Computed values

crystal & space group & case & method & remark & result \\
\hline
clean m-HfO$_2$($\bar{1}$11) & - & F atom (bonded to Hf of the surface; F-surface Hf 2.03 Å) of reacted NF3 (split into NO (with O from the slab, with no bond to the surface) and 3 × F (on Hf)), θ = 0.76 nm⁻² & PBEsol ΔSCF on r2SCAN+rVV10 geometries & not checked against measurements; other products may be lower & core-level F 1s binding-energy shift (relative to F bonded to N in gaseous NF3) -5.53 eV \\
uncovered (0001) face of ruthenium & - & F atom (bonded to W; F-W 1.86 Å) of intact adsorbed WF6, θ = 0.99 nm⁻² & PBEsol ΔSCF on r2SCAN+rVV10 geometries & not checked against measurements & core-level F 1s binding-energy shift (relative to F bonded to W in gaseous WF6, after adding the adsorbate-free surface's work function) -4.22 eV \\
sinoite (disilicon dinitride oxide) & - & fluorine incorporated on the oxygen sublattice adjacent to an oxygen antisite on the nitrogen site, charge -2, atom: F with 1 Si at 1.81 Å, part of the defect & HSE06 ΔSCF on r2SCAN geometries & such values missed their lab check, which had only other elements & core-level F 1s binding-energy shift (relative to F on O's site at charge +1) -6.63 eV \\
bare (010) surface of NiSi (space group Pnma, b < a and b < c) & - & F atom (bonded to Si of the surface) of reacted BF3 (split into BF2 (on Si) and F (on Si)), θ = 0.89 nm⁻² & PBEsol ΔSCF on r2SCAN+rVV10 geometries & not checked against measurements; the thin slab distorts; the surface is metastable, as it has a lower form; other products may be lower & core-level F 1s binding-energy shift (relative to F bonded to B in gaseous BF3, after adding the adsorbate-free surface's work function) -5.01 eV \\
Si(100)-(2×1) with the dangling bond of every dimer atom saturated by one H & - & F atom (in FN; bonded to N) of reacted NF3 (split into FN (on Si) and 2 × F (on Si)), θ = 0.85 nm⁻² & r2SCAN ΔSCF on r2SCAN+rVV10 geometries & not checked against measurements; other products may be lower; less sure, as electrons probably drifted into a level that the hole pulls down & core-level F 1s binding-energy shift (relative to F bonded to N in gaseous NF3) -5.08 eV; final-state (screening) part of the F 1s shift (relative to F bonded to N in gaseous NF3) -3.55 eV \\
TiN(111) with a complete O monolayer at the would-be N positions and 1/3 ML of H bound to O & - & F atom (in C4HF5, which has no bond to the surface; bonded to C; F-C 1.32 Å; one of 4 alike) of reacted hexafluorobutadiene (split into C4HF5 (with H from the slab, with no bond to the surface) and HF (with H from the slab, with no bond to the surface)), θ = 1.08 nm⁻² & RPBE ΔSCF on r2SCAN+rVV10 geometries & not checked against measurements; an idealized termination; other products may be lower & core-level F 1s binding-energy shift (relative to F bonded to C in gaseous C4F6, 1.31 Å from its heavy neighbour, after adding the adsorbate-free surface's work function) -3.61 eV \\
rutile SnO2 & P42/mnm & F on O's site next to Zn on Sn's site, charge -1, atom: F with 2 Sn at 2.10 to 2.13 Å, 1 Zn at 2.37 Å and 1 O at 2.67 Å, part of the defect & HSE06 ΔSCF on r2SCAN geometries & such values missed their lab check, which had only other elements & core-level F 1s binding-energy shift (relative to F on O's site at charge +1) -1.30 eV \\
clean NiAl(110) surface & - & F atom (bonded to Al of the surface) of reacted CF (split into C (on Al and Ni) and F (on Al)), θ = 1.08 nm⁻² & PBEsol ΔSCF on r2SCAN+rVV10 geometries & not checked against measurements; other products may be lower & core-level F 1s binding-energy shift (relative to F bonded to H in gaseous HF, after adding the adsorbate-free surface's work function) -6.05 eV \\
bixbyite yttrium sesquioxide & - & fluorine incorporated on the oxygen sublattice adjacent to a vacant oxygen site, charge +1, atom: F with 4 Y at 2.35 to 2.41 Å and 4 O at 2.83 to 2.89 Å, part of the defect & PBEsol ΔSCF on r2SCAN geometries & such values missed their lab check, which had only other elements & core-level F 1s binding-energy shift (relative to F on O's site at charge +1) -0.25 eV \\
Si0.5Ge0.5(100)-(2×1), with one H on each dimer atom & - & F atom (in F4S, which has no bond to the surface; bonded to S; F-S 1.69 Å; one of 2 alike) of reacted SF6 (split into F4S (with no bond to the surface) and 2 × F (on Si)), coverage 0.82 per nm² & PBEsol ΔSCF on r2SCAN+rVV10 geometries & not checked against measurements; one random arrangement of the alloy; other products may be lower; less sure, as electrons probably drifted into a level that the hole pulls down & core-level F 1s binding-energy shift (relative to F bonded to S in gaseous SF6) -4.24 eV \\
amorphous Al2O3 with 7.2 F per nm² & - & F atom (bonded to Xe) of intact adsorbed XeF2, coverage 0.90 per nm² & HSE06 ΔSCF on r2SCAN+rVV10 geometries & not checked against measurements; one small patch, and a learned potential made the glass; the surface is metastable, as it has a lower form; at best metastable, as a reacted form is lower; less sure, as electrons probably drifted into a level that the hole pulls down & core-level F 1s binding-energy shift (relative to F bonded to Xe in gaseous XeF2) 1.02 eV \\
hydroxylated monoclinic ZrO2(-111), with 4.5 bridging OH per nm² & - & F atom (bonded to Zr of the surface; F-surface Zr 2.20 Å) of reacted NF3 (split into NO (with O from the slab, with no bond to the surface) and 3 × F (on Zr)), coverage 0.75 per nm² & PBEsol ΔSCF on r2SCAN+rVV10 geometries & not checked against measurements; other products may be lower; less sure, as electrons probably drifted into a level that the hole pulls down & core-level F 1s binding-energy shift (relative to F bonded to N in gaseous NF3) -5.95 eV \\
bare a-InGaZnO$_4$ & - & F atom (bonded to Mo, and to Ga of the surface) of intact adsorbed MoF6, θ = 0.86 nm⁻² & HSE06 ΔSCF on r2SCAN+rVV10 geometries & not checked against measurements; one small patch, and a learned potential made the glass; partly dissociated, with a bond stretched by over 18%; a bond of the surface opens & core-level F 1s binding-energy shift (relative to F bonded to Mo in gaseous MoF6) -1.85 eV \\
amorphous SiO$_2$ with 4.1 Si-CH$_3$ groups/nm² & - & F atom (in BF2; bonded to B; one of 2 alike) of reacted BF3 (split into CH3BF2 (with CH3 from the slab, with no bond to the surface) and F (on Si)), θ = 0.69 nm⁻² & r2SCAN ΔSCF on r2SCAN+rVV10 geometries & not checked against measurements; one small patch, and a learned potential made the glass; other products may be lower & core-level F 1s binding-energy shift (relative to F bonded to B in gaseous BF3) -2.91 eV; initial-state part of the F 1s shift (relative to F bonded to B in gaseous BF3) -1.37 eV; final-state (screening) part of the F 1s shift (relative to F bonded to B in gaseous BF3) -1.54 eV \\
uncovered (111) face of iridium & - & F atom (bonded to C; one of 3 alike) of intact adsorbed CF3COOH, θ = 0.98 nm⁻² & r2SCAN ΔSCF on r2SCAN+rVV10 geometries & not checked against measurements & core-level F 1s binding-energy shift (relative to F bonded to C in gaseous CF3COOH, after adding the adsorbate-free surface's work function) -2.13 eV; initial-state part of the F 1s shift (relative to F bonded to C in gaseous CF3COOH, after adding the adsorbate-free surface's work function) -0.13 eV; final-state (screening) part of the F 1s shift (relative to F bonded to C in gaseous CF3COOH, after adding the adsorbate-free surface's work function) -2.00 eV \\
diamond-cubic germanium & - & interstitial fluorine adjacent to interstitial fluorine, at the measured lattice, charge 0, atom: F with 2 Ge at 1.94 to 2.15 Å and 1 F at 2.31 Å, part of the defect & PBEsol ΔSCF on r2SCAN geometries & such values missed their lab check, which had only other elements; one k-point can split like atoms by about 0.3 eV & core-level F 1s binding-energy shift (relative to interstitial F at charge -1) 2.06 eV \\
(0001) surface of 4H-SiC with every top-layer Si atom terminated by a single OH & - & F atom (bonded to Si of the surface; accepting an H bond from O) of reacted F2 (split into F (on Si) and HF (with H from the slab, with no bond to the surface)), θ = 1.02 nm⁻² & HSE06 ΔSCF on r2SCAN+rVV10 geometries & not checked against measurements; an idealized termination; other products may be lower & core-level F 1s binding-energy shift (relative to F bonded to F in gaseous F2) -5.95 eV \\
uncovered (0001) face of cobalt & - & F atom (bonded to 3 Co of the surface; one of 3 alike) of reacted ClF3 (split into Cl (on Co) and 3 × F (on Co)), θ = 1.19 nm⁻² & RPBE ΔSCF on r2SCAN+rVV10 geometries & not checked against measurements; other products may be lower & core-level F 1s binding-energy shift (relative to F bonded to Cl in gaseous ClF3, the mean over its unlike such atoms, after adding the adsorbate-free surface's work function) -4.48 eV \\
Si$_3$N$_4$(0001) (β phase, NH$_2$: 6.0 nm⁻², NH: 6.0 nm⁻²) & - & F atom (in F4H2MoN; bonded to Mo) of the adsorbed product of the step N-MoF5* + NH3 → N-MoF4(NH2)* + HF (earlier: MoF6 binds at N-H and loses F as HF), θ = 0.67 nm⁻² & PBEsol ΔSCF on r2SCAN+rVV10 geometries & not checked against measurements; the product may have lower forms; less sure, as electrons probably drifted into a level that the hole pulls down & core-level F 1s binding-energy shift (relative to F bonded to Mo in gaseous MoF6) -6.09 eV \\
pristine (001) facet of C54-type TiSi$_2$ & - & F atom (in C4F5; bonded to C; F-C 1.33 Å) of reacted octafluorocyclobutane (split into F (on Ti), C4F5 (on Ti) and 2 × F (on Si and Ti)), θ = 0.64 nm⁻² & PBEsol ΔSCF on r2SCAN+rVV10 geometries & not checked against measurements; the thin slab distorts; the surface is metastable, as it has a lower form; other products may be lower & core-level F 1s binding-energy shift (relative to F bonded to C in gaseous C4F8, after adding the adsorbate-free surface's work function) -3.77 eV \\
Mo(110) with half a monolayer of O adsorbed at three-fold hollows in a (2×1) pattern & - & F atom (in F4Mo; bonded to Mo, and to Mo of the surface) of reacted MoF6 (split into F4Mo (on Mo and O) and 2 × F (on Mo)), θ = 0.89 nm⁻² & r2SCAN ΔSCF on r2SCAN+rVV10 geometries & not checked against measurements; other products may be lower & core-level F 1s binding-energy shift (relative to F bonded to Mo in gaseous MoF6, after adding the adsorbate-free surface's work function) -3.96 eV; initial-state part of the F 1s shift (relative to F bonded to Mo in gaseous MoF6, after adding the adsorbate-free surface's work function) -1.37 eV; final-state (screening) part of the F 1s shift (relative to F bonded to Mo in gaseous MoF6, after adding the adsorbate-free surface's work function) -2.59 eV \\
uncovered (111) face of copper & - & F atom (bonded to C; F-C 1.35 Å; one of 2 alike) of intact adsorbed hexafluorobutadiene, θ = 1.14 nm⁻² & RPBE ΔSCF on r2SCAN+rVV10 geometries & not checked against measurements & core-level F 1s binding-energy shift (relative to F bonded to C in gaseous C4F6, 1.35 Å from its heavy neighbour, after adding the adsorbate-free surface's work function) -2.33 eV \\
clean RuAl(110) surface & - & F atom (bonded to C; one of 3 alike) of intact adsorbed CF3COOH, θ = 1.00 nm⁻² & PBEsol ΔSCF on r2SCAN+rVV10 geometries & not checked against measurements & core-level F 1s binding-energy shift (relative to F bonded to C in gaseous CF3COOH, after adding the adsorbate-free surface's work function) -2.01 eV \\
NH$_2$/NH$_3$-terminated AlN(0001) (3:1, one adsorbate on each top Al atom) & - & F atom (in HF, which has no bond to the surface; bonded to H; donating an H bond to F) of reacted F2 (split into HF (with H from the slab, with no bond to the surface) and F (on Al)), θ = 1.00 nm⁻² & HSE06 ΔSCF on r2SCAN+rVV10 geometries & not checked against measurements; the slab has an unscreened polarization field; other products may be lower & core-level F 1s binding-energy shift (relative to F bonded to F in gaseous F2) -6.09 eV \\